DFT results

- Ga3RuLa3Ge2 (P-62m): r²SCAN DOS(E_F) 0.43 per eV per atom
- GaCo4Mn15 (P4/mmm): r²SCAN ρλ along the worst axis 23.7 ×10⁻¹⁶ Ω m², spin polarization of the current 33 %
- GaCsCl3 (P-1): r2SCAN+rVV10 shifted to the HSE06 gap refractive index at 589 nm for light polarized at 19° to a 1.74, refractive index at 589 nm in a direction 25° from the b axis 1.76, refractive index (589 nm, 50° from c) 1.77
- V3O5F (Pm): r2SCAN+U effective hole mass along a direction 13° from the a axis 2.2 m₀, hole mass along the b-axis 4.0 m₀, effective mass of holes at 13° to the ab-plane normal 5.0 m₀
- MoSrF5 (C2/c): r2SCAN+U shifted to the HSE06 gap threshold energy for direct absorption of 1 per micrometer 4.51 eV, theoretical absorption edge offset above E_g 0.43 eV, threshold energy for direct absorption of 10 per micrometer 7.31 eV, α at 589 nm (direct transitions only) 0.00 per μm, ideal solar cell efficiency η (thickness L = 0.5 μm, direct absorption) 0.0 %
- IrCdLi2F8 (Cmmm): r²SCAN magnetization M 0.08 μB/atom
- C9H13FN6O3 (P-1): r2SCAN+rVV10 V_zz(F) 28.5 ×10²¹ V/m², η_Q(F) 0.09
- C-type RhP3O9: HSE theoretical band-gap energy 4.09 eV
- PdNb2Te4 (C2/m): r²SCAN average volume per atom 24.1 Å^3/atom
- NiSrSi (P213): r²SCAN (remark: metallic, and in good metals electrons carry most of the heat) Pugh ratio (K/G) 2.17, longitudinal sound velocity 5.11 km s⁻¹, shear sound velocity 2.73 km s⁻¹, Debye sound velocity v_D 3.05 km s⁻¹, Debye characteristic temperature 330 K, κ_min 0.78 W/(m K)
- C3H8AgN5S3 (C2/c): r2SCAN+rVV10 average partial charge on silver by Bader partitioning 0.40 e, average partial charge on carbon by Bader partitioning 0.88 e, average partial charge on nitrogen by Bader partitioning -1.32 e, average partial charge on hydrogen by Bader partitioning 0.47 e, average partial charge on sulfur by Bader partitioning -0.07 e
- ErLa3Cs4S8 (R-3m): r2SCAN+rVV10 electron band mass 0.62 m₀
- potassium tetrafluoroindate (Pnma): HSE theoretical E_g^dir 6.76 eV, theoretical band gap including spin-orbit coupling 6.74 eV
- Ag9InAl2 (P4/mmm): r²SCAN ω_p 7.84 eV, √⟨v_F²⟩ 12.0 ×10⁵ m/s, ρ·λ 9.97 ×10⁻¹⁶ Ω m², lowest free-carrier plasma energy 7.69 eV, largest principal plasma frequency 7.91 eV, product of bulk resistivity and mean free path (ρ_0λ) along the optimal axis 9.84 ×10⁻¹⁶ Ω m²
- La8P3OTe4 (R-3m): r2SCAN+rVV10 CIELAB lightness L* 55, a* -7, color parameter b* -5, chroma (C*_ab) 9
- SnLa2F8 (C2/m): r²SCAN average volume per atom 14.3 Å^3/atom
- ScTm2K3Se6 (C2/m): r2SCAN+rVV10 Sc–Se nearest-neighbor distance 2.75 Å, Tm–Se nearest-neighbor distance 2.82 Å, K–Se nearest-neighbor distance 3.23 Å
- ZnAuYCa (P4mm): r²SCAN σ_abs/V for a small spherical nanoparticle in water at λ = 400–700 nm 30 μm²/μm³, σ_abs/V for a small spherical nanoparticle in water at λ = 700–1350 nm 5.6 μm²/μm³
- PdGaRhO6 (P42nm): r²SCAN bulk elastic modulus 230 GPa
- MgHPO3·6H2O (R3): r2SCAN+rVV10 shifted to the HSE06 gap n(0) 1.49, high-frequency relative permittivity 2.22, n at 589 nm 1.50, Δn (long-wavelength limit) 0.011, birefringence at 589 nm 0.011, Abbe value 81
- InScF4 (C2/c): r2SCAN shifted to the HSE06 gap n(0) 1.77, high-frequency relative permittivity 3.14, n at 589 nm 1.83, Δn (long-wavelength limit) 0.074, birefringence at 589 nm 0.107, Abbe value 19
- YAs3S6 (P21/m): r2SCAN+rVV10 shifted to the HSE06 gap theoretical absorption edge offset above E_g 0.49 eV, threshold energy for direct absorption of 10 per micrometer 2.42 eV, α at 589 nm (direct transitions only) 4.0 per μm, ideal solar cell efficiency η (thickness L = 0.5 μm, direct absorption) 20.6 %
- AuPdSr2As2 (P-6m2): r²SCAN mean Bader atomic volume of strontium 19.0 Å3, mean Bader atomic volume of palladium 24.8 Å3, mean Bader atomic volume of gold 27.7 Å3, mean Bader atomic volume of arsenic 27.5 Å3
- Fe2NbB (Cmcm): r²SCAN largest sphere-integrated spin magnetic moment 2.01 μB, altermagnetic stabilisation energy, min E_other − min E_AM -44 meV per magnetic atom